First-principles data

r2SCAN meta-GGA predicts that a neutral Ga vacancy (site 2 of 4) in Ga<sub>4</sub>AlAsSb<sub>4</sub> in Cm (pure-element reservoirs, 30-atom supercell) has a ΔE<sub>f</sub> of 2.81 eV.
SOGGA predicts that a neutral As vacancy in LaCu<sub>4</sub>AsP<sub>2</sub> in P4/nmm (pure-element reservoirs, 32-atom supercell) (remark: doubtful: it includes the strain energy of another functional's geometry) has a ΔE<sub>f</sub> of 2.40 eV.
PET-OMat-S (machine-learned potential) gives a neutral In vacancy in BaIn<sub>4</sub>Ga<sub>3</sub> in P4/mmm (pure-element reservoirs, 32-atom supercell) a ΔE<sub>f</sub> of 0.64 eV.
HSE06 hybrid DFT gives a neutral Mg vacancy in MgLaCuZn in F-43m (pure-element reservoirs, 32-atom supercell) (remark: doubtful: it includes the strain energy of another functional's geometry) a ΔE<sub>f</sub> of 1.77 eV.
r²SCAN+SOC gives a neutral Ba vacancy (next to 8 Au and 4 Si) in Ba<sub>2</sub>Au<sub>3</sub>Si in Pmm2 (pure-element reservoirs, 24-atom supercell) (remark: doubtful: it includes the strain energy of another functional's geometry) a ΔE<sub>f</sub> of 3.53 eV.
r²SCAN+D4 gives a neutral Ga vacancy in GaAlSe<sub>3</sub> in R3c (pure-element reservoirs, 30-atom supercell) (remark: doubtful: it includes the strain energy of another functional's geometry) a ΔE<sub>f</sub> of 3.81 eV.
r²SCAN+SOC gives a neutral F vacancy (site 3 of 3) in Pd2InF8 in C2/m (33-atom cell, from the pure elements) (remark: doubtful: it includes the strain energy of another functional's geometry) a ΔE<sub>f</sub> of 2.98 eV.
r²SCAN+SOC gives a neutral N vacancy (site 4 of 4) in Hf2Zr5C3N4 in Cm (42-atom cell, from the pure elements) (remark: doubtful: it includes the strain energy of another functional's geometry) a ΔE<sub>f</sub> of 3.32 eV.
r2SCAN meta-GGA predicts that a neutral Sr vacancy (4-fold site) in Sr<sub>5</sub>Pd<sub>2</sub>Ag in Fmmm (pure-element reservoirs, 32-atom supercell) has a ΔE<sub>f</sub> of 0.62 eV.
DFT (PBEsol) gives a neutral S vacancy (site 1 of 6) in CdZn<sub>7</sub>S<sub>6</sub>Se<sub>2</sub> in P1 (pure-element reservoirs, 32-atom supercell) a ΔE<sub>f</sub> of 3.10 eV.
DFT (PBEsol) predicts that a neutral Ti vacancy (site 2 of 3) in Ti<sub>10</sub>Si<sub>7</sub> in P-31m (in the silicon-rich limit, using a cell of 34 atoms) has a ΔE<sub>f</sub> of 1.86 eV.
r2SCAN meta-GGA predicts that a neutral Ag-on-Sc antisite in Sc<sub>2</sub>IrAg in Fm-3m (pure-element reservoirs, 32-atom supercell) (remark: doubtful) has a ΔE<sub>f</sub> of 1.63 eV.
r2SCAN meta-GGA gives a neutral As-on-B antisite (site 1 of 2) in In<sub>2</sub>B<sub>2</sub>PAs<sub>3</sub> in Cm (pure-element reservoirs, 32-atom supercell) a ΔE<sub>f</sub> of 0.46 eV.
DFT (PBEsol) predicts that a neutral Sb-on-Bi antisite in Ga2SbBi in P-4m2 (32-atom cell, from the pure elements) has a ΔE<sub>f</sub> of -0.33 eV.
SevenNet-l3i5 (machine-learned potential) predicts that the neutral Ni self-interstitial in RhNi<sub>3</sub>Se<sub>8</sub> in P-3m1 (pure-element reservoirs, 36-atom supercell) (remark: doubtful: it includes the strain energy of another functional's geometry) has a ΔE<sub>f</sub> of -0.29 eV.
SevenNet-l3i5 (machine-learned potential) gives a neutral interstitial B atom in GdPd<sub>2</sub>O<sub>4</sub> in I4<sub>1</sub>/a (pure-element reservoirs, 28-atom supercell) a ΔE<sub>f</sub> of -2.23 eV.